Computed values

r²SCAN run on rhombohedral BHf2Sn (R-3m) finished: Re(ε) at 633 nm = 5.2, ε2 at 633 nm = 22
r²SCAN run on HfZrAl (P63/mmc) finished: Re(ε) at 633 nm = 7.1, ε2 at 633 nm = 19
r²SCAN run on monoclinic PRh4Sn3 (Pm) finished: Re(ε) at 633 nm = 5.3, ε2 at 633 nm = 21
r²SCAN run on orthorhombic AlEr2 (Pnma) finished: Re(ε) at 633 nm = -0.57, ε2 at 633 nm = 18
r²SCAN run on tetragonal AgAu2Ga (P4/mmm) finished: Re(ε) at 633 nm = -16, ε2 at 633 nm = 15
r²SCAN run on rhombohedral Au4Ga2Zr (R-3m) finished: Re(ε) at 633 nm = -6.0, ε2 at 633 nm = 15
r²SCAN run on hexagonal B4CrTi (P6/mmm) finished: Re(ε) at 633 nm = 1.6, ε2 at 633 nm = 22
r²SCAN run on monoclinic La8SnZn2 (C2/m) finished: Re(ε) at 633 nm = -10, ε2 at 633 nm = 22
r²SCAN run on orthorhombic Ga4Y (Imma) finished: Re(ε) at 633 nm = -20, ε2 at 633 nm = 40
r²SCAN run on Pd5CuAu6 (Immm) finished: Re(ε) at 633 nm = -7.1, ε2 at 633 nm = 16
r²SCAN run on BaCa2Mg9 (R-3m) finished: Re(ε) at 633 nm = -13, ε2 at 633 nm = 11
r²SCAN run on tetragonal Ge2Ni2Zr (P4/nmm) finished: Re(ε) at 633 nm = 3.6, ε2 at 633 nm = 22
r²SCAN run on V6Zn2C (P-62m) finished: Re(ε) at 633 nm = 1.2, ε2 at 633 nm = 28
r²SCAN+rVV10 run on tetragonal InSb3Sn2 (I4/mmm) finished: Re(ε) at 633 nm = -29, ε2 at 633 nm = 29
r²SCAN run on tetragonal AgLa2Ni3Sn4 (P-4m2) finished: Re(ε) at 633 nm = 1.4, ε2 at 633 nm = 16
r²SCAN run on monoclinic La2RhSn3 (Cm) finished: Re(ε) at 633 nm = -0.94, ε2 at 633 nm = 21